ordered Hf<sub>0.5</sub>Zr<sub>0.5</sub>O<sub>2</sub> [Pc], nearest-neighbor W<sub>Hf</sub>–O<sub>i</sub> pair, polar orthorhombic phase, Hf and Zr in alternate (001) planes, charge +1, spin 1/2, about C1 symmetry, nucleus: O with 1 W at 1.91 Å, 1 O at 1.97 Å, 1 Hf at 2.18 Å and 1 Zr at 2.46 Å, part of the defect, 1.97 Å from the atom with the most spin by hybrid DFT (HSE06) (remark: this charge is never the stable one) => principal ¹⁷O hyperfine value (smallest in size) -9.25 MHz, principal ¹⁷O hyperfine value (middle in size) -11.3 MHz, principal ¹⁷O hyperfine value (largest in size) -190 MHz, core-polarization part of the isotropic ¹⁷O hyperfine coupling 52.5 MHz
α-Al2O3 [R-3c], Zn on Al's site next to interstitial H, charge +1, spin 1/2, about C1 symmetry, nucleus: O with 3 Al at 1.89 to 1.98 Å, with the most spin by hybrid DFT (HSE06) => principal ¹⁷O hyperfine value (smallest in size) 62.3 MHz, principal ¹⁷O hyperfine value (middle in size) 62.4 MHz, principal ¹⁷O hyperfine value (largest in size) -276 MHz, core-polarization part of the isotropic ¹⁷O hyperfine coupling 95.1 MHz
rock-salt magnesia, nearest-neighbor Na<sub>Mg</sub>–Vac<sub>Mg</sub> pair, charge +1, spin 2, about C2v symmetry, nucleus: O with 6 Mg at 2.07 to 2.14 Å, 2.81 Å from the atom with the most spin, mean of 2 alike by hybrid DFT (HSE06) => principal ¹⁷O hyperfine value (smallest in size) 0.92 MHz, principal ¹⁷O hyperfine value (middle in size) 0.95 MHz, principal ¹⁷O hyperfine value (largest in size) -7.16 MHz, core-polarization part of the isotropic ¹⁷O hyperfine coupling 2.22 MHz
beta-gallia, nearest-neighbor Ca<sub>Ga</sub>–Vac<sub>O</sub> pair, charge +2, spin 1/2, on the Ga site with 4 O at a mean 1.84 Å and the O site with 3 Ga at a mean 1.91 Å, about C1 symmetry, nucleus: O with 3 Ga at 1.86 to 1.90 Å, 2.89 Å from the atom with the most spin by hybrid DFT (HSE06) => principal ¹⁷O hyperfine value (smallest in size) 1.58 MHz, principal ¹⁷O hyperfine value (middle in size) 1.64 MHz, principal ¹⁷O hyperfine value (largest in size) -13.8 MHz, core-polarization part of the isotropic ¹⁷O hyperfine coupling 4.16 MHz
monoclinic hafnium dioxide [P2<sub>1</sub>/c], Rh<sub>Hf</sub>, charge 0, spin 1/2, about C1 symmetry, nucleus: O with 1 Rh at 1.91 Å and 2 Hf at 2.09 to 2.16 Å, 1.91 Å from the atom with the most spin by hybrid DFT (HSE06) => principal ¹⁷O hyperfine value (smallest in size) 8.66 MHz, principal ¹⁷O hyperfine value (middle in size) 13.5 MHz, principal ¹⁷O hyperfine value (largest in size) -44.8 MHz, core-polarization part of the isotropic ¹⁷O hyperfine coupling 13.0 MHz
rutile stannic oxide, nearest-neighbor Zn<sub>Sn</sub>–H<sub>i</sub> pair, charge 0, spin 1/2, about C1 symmetry, nucleus: O with 2 Sn at 2.15 to 2.16 Å and 1 Zn at 2.35 Å, with the most spin by hybrid DFT (HSE06) => principal ¹⁷O hyperfine value (smallest in size) 82.1 MHz, principal ¹⁷O hyperfine value (middle in size) 84.5 MHz, principal ¹⁷O hyperfine value (largest in size) -318 MHz, core-polarization part of the isotropic ¹⁷O hyperfine coupling 115 MHz
tetragonal strontium titanium oxide, Hg<sub>Ti</sub>, charge -1, spin 1/2, about C1 symmetry, nucleus: O with 1 Ti at 1.91 Å, 1 Hg at 2.09 Å and 4 Sr at 2.56 to 3.04 Å, 2.09 Å from the atom with the most spin, mean of 2 alike by hybrid DFT (HSE06) (remark: this charge is never the stable one; some of the distortion may be the host's own) => principal ¹⁷O hyperfine value (smallest in size) -25.7 MHz, principal ¹⁷O hyperfine value (middle in size) -25.8 MHz, principal ¹⁷O hyperfine value (largest in size) -112 MHz, core-polarization part of the isotropic ¹⁷O hyperfine coupling 24.6 MHz
hafnon (hafnium orthosilicate), nearest-neighbor P<sub>Si</sub>–Si<sub>Hf</sub> pair, charge 0, spin 1/2, about C1 symmetry, nucleus: O with 1 Si at 1.62 Å and 1 Hf at 2.18 Å, 2.3 Å from the atom with the most spin by hybrid DFT (HSE06) => principal ¹⁷O hyperfine value (smallest in size) -104 MHz, principal ¹⁷O hyperfine value (middle in size) -104 MHz, principal ¹⁷O hyperfine value (largest in size) -132 MHz, core-polarization part of the isotropic ¹⁷O hyperfine coupling 5.75 MHz
monoclinic ZrO2 [P21/c], Te on O's site, charge -1, spin 1/2, on the O site with 3 Zr at a mean 2.09 Å, about C1 symmetry, nucleus: O with 4 Zr at 2.14 to 2.23 Å, 2.14 Å from the atom with the most spin by hybrid DFT (HSE06) => principal ¹⁷O hyperfine value (smallest in size) 3.83 MHz, principal ¹⁷O hyperfine value (middle in size) -4.61 MHz, principal ¹⁷O hyperfine value (largest in size) 5.97 MHz, core-polarization part of the isotropic ¹⁷O hyperfine coupling 0.65 MHz
cubic yttrium(III) oxide, nearest-neighbor Al<sub>Y</sub>–Ge<sub>Y</sub> pair, charge 0, spin 1/2, on the Y site with 6 O at a mean 2.28 Å and the Y site with 6 O at a mean 2.28 Å, about C1 symmetry, nucleus: O with 1 Ge at 1.86 Å and 3 Y at 2.36 to 2.47 Å, 1.86 Å from the atom with the most spin by hybrid DFT (HSE06) (remark: this charge is never the stable one) => principal ¹⁷O hyperfine value (smallest in size) -24.0 MHz, principal ¹⁷O hyperfine value (middle in size) -24.2 MHz, principal ¹⁷O hyperfine value (largest in size) -54.6 MHz, core-polarization part of the isotropic ¹⁷O hyperfine coupling 7.69 MHz
hexagonal lanthanum(III) oxide, Co<sub>La</sub>, charge +2, spin 3, about Cs symmetry, nucleus: O with 1 Co at 1.84 Å and 3 La at 2.40 Å, 1.84 Å from the atom with the most spin by hybrid DFT (HSE06) (remark: a lower, rearranged state exists) => principal ¹⁷O hyperfine value (smallest in size) -6.69 MHz, principal ¹⁷O hyperfine value (middle in size) -7.00 MHz, principal ¹⁷O hyperfine value (largest in size) -20.3 MHz, core-polarization part of the isotropic ¹⁷O hyperfine coupling 8.22 MHz
rutile germanium oxide, Mo<sub>Ge</sub>, charge +1, spin 1/2, about D2h symmetry, nucleus: O with 3 Ge at 1.87 to 1.91 Å, 4.42 Å from the atom with the most spin, mean of 8 alike by hybrid DFT (HSE06) => principal ¹⁷O hyperfine value (smallest in size) -0.42 MHz, principal ¹⁷O hyperfine value (middle in size) -0.44 MHz, principal ¹⁷O hyperfine value (largest in size) -1.57 MHz, core-polarization part of the isotropic ¹⁷O hyperfine coupling 0.19 MHz
quartz (silicon dioxide) [P3<sub>2</sub>21], nearest-neighbor Hf<sub>Si</sub>–Na<sub>i</sub> pair, charge 0, spin 1/2, about C1 symmetry, nucleus: O with 2 Si at 1.61 Å, 3.35 Å from the atom with the most spin by hybrid DFT (HSE06) (remark: this charge is never the stable one) => principal ¹⁷O hyperfine value (smallest in size) -29.1 MHz, principal ¹⁷O hyperfine value (middle in size) -29.1 MHz, principal ¹⁷O hyperfine value (largest in size) -33.4 MHz, core-polarization part of the isotropic ¹⁷O hyperfine coupling 0.39 MHz
anatase titania [I4<sub>1</sub>/amd], nearest-neighbor Mg<sub>Ti</sub>–N<sub>O</sub> pair, charge 0, spin 1/2, about Cs symmetry, nucleus: O with 3 Ti at 1.91 to 1.99 Å, 2.69 Å from the atom with the most spin, mean of 2 alike by hybrid DFT (HSE06) => principal ¹⁷O hyperfine value (smallest in size) -1.77 MHz, principal ¹⁷O hyperfine value (middle in size) -2.33 MHz, principal ¹⁷O hyperfine value (largest in size) -10.4 MHz, core-polarization part of the isotropic ¹⁷O hyperfine coupling 2.09 MHz